Calculated properties

When ZrCp(NMe2)3 adsorbed on Ru(0001), with a quarter layer of O in hcp hollows (2×2) (molecular adsorbate, areal density 0.99 nm⁻²) is calculated with r2SCAN+rVV10, the shortest bond from adsorbate N to surface Ru is 2.22 Å, the shortest bond from adsorbate Zr to surface O is 2.20 Å, the shortest bond from adsorbate H to surface Ru is 1.94 Å, the largest change in Zr-N bond length on adsorption is 0.336 Å, the largest change in C-H bond length on adsorption is 0.058 Å and the largest change in Zr-C bond length on adsorption is 0.047 Å.
We ran transition-state theory on optB88-vdW//r2SCAN+rVV10 on the reaction EtSH → SEt* + H* (by S-H scission; EtSH = ethanethiol) on Cu(111) (clean surface) (lateral cell area 0.88 nm², under 10 Pa of gas) (remark: r2SCAN+rVV10 missed its lab check on sticking probabilities; assumes that the H is carried off) and found that its log10 of the net rate per site in s⁻¹, ignoring competing reactions (150 °C) is 4.1, its log10 of the net rate per site in s⁻¹, ignoring competing reactions (250 °C) is 3.6, its log10 of the net rate per site in s⁻¹, ignoring competing reactions (350 °C) is 3.2 and its log10 of the net rate per site in s⁻¹, ignoring competing reactions (450 °C) is 3.0.
We ran ωB97M-V//r2SCAN+rVV10 with a CCSD(T) cluster correction on the etch step (*O)SiF3 + HF(g) + H2O(g) → *OH + H2O(g) + SiF4(g) (HF breaking the last Si-O back bond, with H2O as the proton's relay; once the site has reacted with 1 HF) on OH-covered amorphous SiO2 (4.1 nm⁻²) (initial Si site coordination: 3 F at 1.56/1.57/1.57 Å + 1 O at 1.59 Å, A_cell = 1.45 nm²) (remark: r2SCAN+rVV10 missed its lab check on barriers; a barrierless path may exist; one patch of a glass that a learned potential made; one site of one small amorphous model; the surface is metastable, as it has a lower form) and found that its activation barrier (from the adsorbed state) is 0.53 eV, its transition-state energy (relative to the separated reactants) is -0.62 eV, its reverse barrier (from an intermediate) is 0.28 eV and its overall barrier (largest rise from any state to a later one, desorption included) is 1.07 eV.
When SiBr2CH3/C54-TiSi2(131) (Si/Ti-terminated, axis convention a < b < c) is calculated with r2SCAN+rVV10//rev-vdW-DF2 (remark: the same calculation in rev-vdW-DF2 missed its lab check; some starts fell apart, so it may be short-lived), the formation energy (against CH4(g), SiH4(g), HBr(g) and H2(g)) is -3.68 eV.
We ran r2SCAN on nonpolar orthorhombic Pbcn Hf0.5Zr0.5O2 co-doped with 6.25% Sc on the cation sublattice and 3.12% F on the anion sublattice (fully relaxed, single Hf15Zr15Sc2O62F2 SQS) (remark: not checked against measurements) and found that its shortest edge of the pseudocubic cell is 4.942 Å, its middle edge of the pseudocubic cell is 5.233 Å and its longest edge of the pseudocubic cell is 5.733 Å.
When the reaction C6H6N* + H2 → aniline + H* at a full inhibitor layer of aniline (bound by aniline + OH* → C6H6N* + H2O; 4.2 per nm²) on amorphous HfO2 with 6.7×10¹⁴ OH/cm² (lateral cell area 1.19 nm², under 10 Pa of gas) is calculated with transition-state theory on ωB97M-V//r2SCAN+rVV10 (remark: r2SCAN+rVV10 missed its lab check on layers' densities and losses; a lower path may exist; one patch of a glass that a learned potential made; the loss may only thin the layer), the log10 of the net rate per site in s⁻¹, ignoring competing reactions (150 °C) is -11.2, the log10 of the net rate per site in s⁻¹, ignoring competing reactions (250 °C) is -8.1, the log10 of the net rate per site in s⁻¹, ignoring competing reactions (350 °C) is -6.3 and the log10 of the net rate per site in s⁻¹, ignoring competing reactions (450 °C) is -5.1.
We ran HSE06 on r2SCAN geometries on an In atom (neighbours O at 2.05, 2.07, 2.11, 2.18, 2.58 and 2.58 Å; nearest metal In at 3.32 Å; 3.31 Å from the defect) at interstitial H (charge 0; as H on metal; nearest metals Zn at 1.7 Å, Zn at 2.3 Å, Ga at 2.9 Å, Ga at 3.2 Å and Ga at 3.3 Å) in amorphous multicomponent oxide with In, Ga and Zn cations in a mole ratio of 3:2:1 (remark: a learned potential made the glass; the structure isn't a minimum in HSE06; this form is never the stable one in HSE06) and found that its net s spin on the atom (in its PAW sphere) is -0.001 electrons, its net p spin on the atom (in its PAW sphere) is -0.001 electrons and its net d spin on the atom (in its PAW sphere) is 0.000 electrons.
We ran ωB97X-D3(BJ) on the silylation channel of the gas-phase WO2Cl2 + Si2H6 reaction leading to WO2(SiH3)Cl + SiH3Cl and found that its W-Si distance (new bond in the first product) is 2.56 Å, its W-Si Mayer bond order (new bond in the first product) is 0.95, its Hirshfeld charge on the W in the first product is 0.68 e, its Si-Cl distance (new bond in the second product) is 2.05 Å, its Si-Cl Mayer bond order (new bond in the second product) is 1.13 and its Hirshfeld charge on the Si in the second product is 0.34 e.